Calculated properties

lanthanum aluminum oxide in I4/mcm, #140, sheared by +4.5% between the [110] and [001] axes by r2SCAN -> energy relative to the unstrained structure 10.04 meV atom⁻¹, tangential stress 7.031 GPa
CsHgBr3 in P63/mmc by PBEsol -> formation energy per atom -1.14 eV per atom
C6 Si5 Sn1 in P3m1, #156 by GW (G0W0@PBEsol) -> calculated Eg 1.46 eV
Ge in Ia-3, -3% biaxial strain in the (111) plane, other dimensions held by r2SCAN -> density of electronic states g(E) within roughly 0.2 eV on either side of the Fermi level 0.153 states/eV per atom
Hf2 O10 Ti1 Zr2 in R-3m, #166 by PBEsol -> a-axis length 3.551 Å, cell parameter along the c axis 42.99 Å, theoretical density 7.930 g cm⁻³, average nearest-neighbor distance ⟨dNN⟩ 2.135 Å
Br1 I2 In3 in P-6m2, #187 by PBEsol (remark: doubtful) -> ε∞ (isotropic average) 6.409
Pd5 Pt1 Si3 in Amm2, #38 by PET-OMat-S (machine-learned potential) -> formation energy per atom -0.70 eV per atom
thortveitite-type manganese(II) pyrovanadate, under uniaxial strain of +1.5% in the [100] direction by r2SCAN -> maximum distance from Mn to its first-shell neighbors 2.220 Å, mean strain normal to the load axis -0.478 %
Hf3 O8 Ti1 in I-42m, #121, under uniaxial strain of -2.4% in the [110] direction by PBE -> volume per atom 11.0 Å3/atom
Al2 Cu1 Ni1 in P4/mmm, #123, (001)-plane biaxial strain: +1.5% by PBE -> volume per atom 12.8 Å3/atom
Sn2SSe3 in P-3m1, on the lattice of W2SSe3 by optB88-vdW (remark: doubtful) -> density of electronic states g(E) within roughly 0.4 eV on either side of the Fermi level 0.624 states/eV per atom
Ge1 O4 Si1 in P21, #4 by PET-MAD-S 1.6 (machine-learned potential) -> volume per atom 14.5 Å3/atom